Calculated properties

Calculations on AlGaSSe2 (R3m, no. 160) with r2SCAN+D3(BJ) yield a lowest zone-center optical phonon frequency (negative if imaginary) of 45.39 1/cm.
Calculations on Zr3C2 (P-3m1, no. 164) (biaxially strained by -0.75% in the (11-20) plane) with DFT-r2SCAN yield a volume of 15.6 Å^3/atom.
Calculations on Y2NiAg (Amm2) with DFT-PBEsol (remark: without LO-TO splitting) yield a highest optical phonon frequency at Γ of 188 1/cm.
Calculations on TiMo7 (P4/mmm, no. 123) (biaxially strained by -1% in the (001) plane) with HISS yield a calculated VBM–CBM gap of 0.00 eV.
Calculations on Cs2Pb2I2Cl3Br (Amm2, no. 38) ([100], [001] shear strain component = +1.8%) with DFT-PBEsol (remark: without LO-TO splitting) yield a highest optical phonon frequency at Γ of 218 1/cm.
Calculations on stannite Cu2CdSiTe4 (I-42m, no. 121) with DFT-r2SCAN yield a unit-cell edge length a of 6.147 angstrom, a lattice parameter c of 11.85 angstrom, a crystallographic density D_x of 5.768 g/cm³, an average nearest-neighbour interatomic distance of 2.595 angstrom and a mean nearest-neighbour (NN) distance of copper for a coordination number of 4 of 2.574 angstrom. In experiments on it, a = 6.101 Å (tetragonal) and the density is 5.86 g/cm³ (stannite, 300 K, X-ray).
With DFT-r2SCAN, we obtain for Cs2HgBr3Cl (Cm, no. 8) a m_e* of 0.39 m_0.
Calculations on K3BrCl2F6 (C2/m, no. 12) with DFT-HSE06 (remark: doubtful) yield a direction-averaged hole mass m_h (harmonic mean) of 5.169 m_0.
With DFT-PBEsol, we obtain for BiTlF6 (R-3) (-1.2% biaxial strain in the (10-10) plane) a lattice parameter c of 15.19 angstrom, a crystallographic density D_x of 5.760 g/cm³, an average nearest-neighbour interatomic distance of 2.183 angstrom, a shortest Tl–X distance (X in the first shell) of 2.172 angstrom, a d_max from Tl to its first coordination shell of 2.174 angstrom and an ε_zz (z normal to the (10-10) plane) of 0.531 %.
With DFT (LDA), we obtain for In2SSe2 (Cc, no. 9) a direction-averaged hole mass m_h (harmonic mean) of 0.419 m_0.
Calculations on PtAl3 (P2_1/m, no. 11) with DFT-r2SCAN yield a crystallographic density D_x of 7.407 g/cm³, an average nearest-neighbour interatomic distance of 2.612 angstrom, a unit-cell edge length a of 5.332 angstrom, a lattice parameter b of 2.952 angstrom, a lattice parameter c of 8.122 angstrom and a ∠(a, c) of the conventional cell of 104.5 °.
Calculations on NaAsSe2 (R3m, no. 160) with DFT-PBEsol yield a m_e* of 0.14 m_0.